Task: estimate the r²SCAN+rVV10//rev-vdW-DF2 result for the reaction CHCHC* → CHC* + CH* on Ir(211) precovered with 5.5 O per nm² (1.09 nm² cell) (remark: the same calculation in rev-vdW-DF2 missed its lab check on clean surfaces' barriers).
Answer: activation energy from the adsorbed reactant 1.42 eV, reverse E_a relative to isolated adsorbed products 1.67 eV and change in apparent activation energy relative to the clean surface, both measured from the gas phase 0.79 eV

Task: estimate the RPBE//rev-vdW-DF2 result for the reaction Ru(tmm)(CO)3* → Ru(tmm)(CO)2* + CO* on Ru(10-15) precovered with 11.8 H per nm² (1.69 nm² cell, tmm: trimethylenemethane) (remark: a ligand is bound by another atom than usual; the top lies below the separated reactants or products).
Answer: activation energy from the adsorbed reactant -0.02 eV